Calculated properties

## amorphous phase of InGaZnO4 (3 K/ps quench), O atom (bonded to 3 In and 1 Zn; 2.83 Å from the defect) at an O vacancy (charge +2; the missing O was bonded to 2 In, 1 Ga and 1 Zn; nearest metals Zn at 2.3 Å, Ga at 2.3 Å, In at 2.4 Å, In at 2.4 Å and Zn at 3.7 Å)
HSE06 on r2SCAN geometries results
remark: such values missed their lab check; a learned potential made the glass
oxygen-17 quadrupolar coupling C_Q: -1.94 MHz

## monoclinic ZrO2 (space group P21/c), Ca on Zr's site next to interstitial H, charge 0, spin 1/2, about C1 symmetry, nucleus: O with 1 H at 1.83 Å, 2 Zr at 2.02 to 2.09 Å and 1 Ca at 2.25 Å, 2.77 Å from the atom with the most spin
HSE06 hybrid DFT results
remark: this charge is never the stable one
integrated p spin density inside the atomic PAW sphere: 0.015 electrons

## abstraction ScBr3(g) + SiCl3(g) → ScBr2(g) + SiBrCl3(g)
PW6B95-D3(BJ) on a saddle from the learned potential OrbMol-v2 results
remark: not checked against measurements; DFT didn't confirm this saddle
relative electronic energy of the doublet TS (separated reactants = 0): -45.2 kJ mol⁻¹

## a Ga dangling bond (backed by three As) near the interface of HfO2 on GaAs(110), 1.0 Å into the GaAs from interface 1, the upper (110) face of GaAs against HfO2, total charge +1, reaction: Ga-H + H on an anion → bare Ga + H2
r2SCAN meta-GGA results
remark: one path at one site in one model; not checked against measurements
saddle-point energy referenced to the lone neutral dangling bond, a free H2 molecule and a hole at the GaAs VBM: -0.36 eV
ΔE of the final state (reference: dangling bond alone at q = 0, free H2, one hole at the GaAs VBM): -0.66 eV

## amorphous oxide of In and Zn in the atomic ratio 2:1, O atom (bonded to 4 Zn; 3.18 Å from the defect) at an O vacancy (charge 0; the missing O was bonded to 3 In and 1 Zn; nearest metals Zn at 1.8 Å, In at 1.8 Å, In at 2.5 Å, In at 2.7 Å and Zn at 3.8 Å)
r2SCAN meta-GGA results
remark: such values missed their lab check; a learned potential made the glass
oxygen-17 quadrupolar coupling C_Q: 1.15 MHz
asymmetry parameter of the nuclear quadrupole interaction: 0.35

## one Sb atom adsorbed on the (0001) face of Ru whose fcc hollows are saturated with H
RPBE results
remark: not checked against measurements
E_ads (vs. isolated atom, negative = bound): -2.597 eV

## an O dangling bond (backed by three Hf) near the interface of amorphous HfO2 on monolayer MoS2, 1.4 Å into the amorphous HfO2 from interface 2, total charge +1, reaction: O-H + H on an anion → bare O + H2
HISS results
remark: one path at one site in one model; not checked against measurements
energy of the initial state relative to the neutral dangling bond alone, H2 in the gas and a hole at the valence edge of monolayer MoS2: -5.80 eV

## *Ta(NH3)I5 → *Ta(NH2)(HI)I4 on ε-TaN(10-11) (N-terminated)
harmonic transition-state theory on optB88-vdW//rev-vdW-DF2 results
remark: the same calculation in rev-vdW-DF2 missed its lab check on barriers; the path may rise further; only an estimate, as no saddle converged; further bonds break past the saddle
log10(k1/s⁻¹), forward step, T = 200 °C: 1.3
log10(k1/s⁻¹), forward step, T = 300 °C: 3.6
log10(k1/s⁻¹), forward step, T = 400 °C: 5.3

## the aqueous cleavage of the Si-N bond of Si(CH3)2(NH2)-NHSiH3 (a cluster model of SiCN) by two HF, 3 further explicit waters, etchant at 1 mol/L, its parts already together, associative path
ωB97M-V/SMD//B3LYP-D4 results
remark: this method missed its lab check; ωB97M-V's Si-N barriers are far below those from measured etch rates
contribution of the gas-phase electronic energy to Δ‡G at T = 25 °C: 93.1 kJ mol⁻¹
continuum solvation contribution to ΔG‡ at 25 °C: -64.5 kJ mol⁻¹
zero-point energy contribution to the Gibbs free energy of activation at 25 °C: 1.5 kJ mol⁻¹
thermal enthalpy contribution to the Gibbs free energy of activation at 25 °C: -2.0 kJ mol⁻¹
activation entropy term −TΔS‡ at 25 °C: 5.3 kJ mol⁻¹

## NiCl2(10-14), ligand transfer Cl* + Sn(acac)2 → acac* + SnCl(acac), which hands acac to a top Ni atom (originally bonded to 5 Cl), 1.44 nm² cell
HSE06-D3(BJ)//r2SCAN+rVV10 results
remark: not checked against measurements; crowded by its periodic images
E_ads before reaction (negative = bound): -1.53 eV

## reaction NiCp(NO)* → Ni(NO)* + (Cp)* on Al/Ni-terminated NiAl(110) precovered with 10.7 H per nm², 0.94 nm² cell
harmonic transition-state theory on optB88-vdW//rev-vdW-DF2 results
remark: the same calculation in rev-vdW-DF2 missed its lab check on clean surfaces' barriers; the barrier may be too high, as the path starts above the reactants' lowest state; the saddle has no imaginary mode on a rigid slab; the layer rearranges into a higher form than its reference, and a lower one may exist; may be too fast, as any rise to the separated fragments isn't counted
log10 of the reactive sticking coefficient at 300 °C, neglecting site blocking by the layer: -15.4

## MgZn7Se8 (space group F-43m), Nb_Mg center, an ordered alloy
DD-RSH-CAM results
ZPL energy for electron capture by the +2 charge state: 2.46 eV
lattice relaxation energy for electron capture by the +2 charge state: 0.36 eV
average phonon energy ⟨ħω⟩ for electron trapping at a defect of charge +2: 27 meV
lower limit on the Huang–Rhys factor for electron capture by a center of charge +2: 13.4
classical barrier for nonradiative electron capture in the +2 charge state: 3.04 eV
PL peak position for radiative electron capture by the +2 charge state: 2.10 eV